DFT results

Formula & Space group & System & Functional & Result \\
\hline
monoclinic Ca2W2N5 & C2/m & (0 0 1) face, 17.1 Å film & HSE & calculated VBM–CBM gap 0.00 eV \\
orthorhombic CaPdO3 & Cmcm & point defect Pd_Ca^0, 30-atom cell & DD-r²SCANH & calculated largest energy gap near the Fermi level 1.681 eV; calculated HOMO-LUMO gap 1.681 eV; total spin moment per cell 2 μ_B; maximum site-projected spin moment 1.245 μ_B \\